DFT results

crystal; space group; system; theory; remark; result
KLi2LaBi2; P-3m1; -; GW (G0W0@HSE06); -; calculated smallest valence-to-conduction band gap at the same k-point 1.694 eV
MnB2GeO6; R-3, No. 148; ferromagnetic order; HISS; -; magnetic moment 0.50 μB per atom
MnGa4; Im-3m, No. 229; -; LDA; not the ground state; cell volume per atom 16.3 A^3/atom
ZnAs2F12; P-1, No. 2; 6 GPa; PET-MAD-S 1.6+D3(BJ) (machine-learned potential); -; cell volume per atom 10.4 A^3/atom
ReMo3O12; Im-3m; -; PET-OMat-S (machine-learned potential); -; "polycrystalline shear modulus in the Voigt-Reuss-Hill approximation 133.8 GPa; polycrystalline Young's modulus (Hill) 328.7 GPa; C11 519.0 GPa; C12 42.80 GPa; C44 89.15 GPa; Voigt-Reuss-Hill Poisson ratio ν_VRH 0.228"
PbCd4Se5; Imm2, No. 44; -; mBJ; -; mh* (harmonic average over directions) 2.155 m_0
Ti2STe3; Pm, No. 6; -; optPBE-vdW; doubtful: it includes the strain energy of another functional's geometry; formation energy -0.91 eV/atom
Ba2ZnO3; Immm; +2% uniaxial strain along [100], other dimensions held; PBEsol; -; "mh* (harmonic average over directions) 1.460 m_0; energy relative to the unstrained structure 2.163 meV per atom; applied uniaxial stress (σ > 0 for tension) 2.270 GPa"
VCu3; P63/mmc; -; LDA; -; magnetic moment 0.00 μB per atom
KTlCdSnS4; I222, No. 23; -; PBEsol; -; bulk modulus K 29 GPa
BaZn; Pnma; -; SevenNet-l3i5 (machine-learned potential); doubtful: it relaxed to a cell whose proportions differ from the given one's by over 8%; cell volume per atom 36.1 A^3/atom
Zr4NiPt3Ge4; Pm; -; PBEsol; -; cell volume per atom 16.4 A^3/atom
Cu2HgZrS2Te2; C2, No. 5; -; revPBE0; -; calculated smallest valence-to-conduction band gap at the same k-point 1.803 eV
In4Ga3AlAs8; P-4m2, No. 115; uniaxially strained by -1.5% along [110]; HSE06; -; calculated Eg 0.85 eV
In2B2N3P; Imm2, No. 44; -; PET-OMat-S (machine-learned potential); -; cell volume per atom 13.0 A^3/atom
TaNi4Al5; P4/mmm, No. 123; (001) biaxial strain, ε = +0.5%; r2SCAN; -; cell volume per atom 12.7 A^3/atom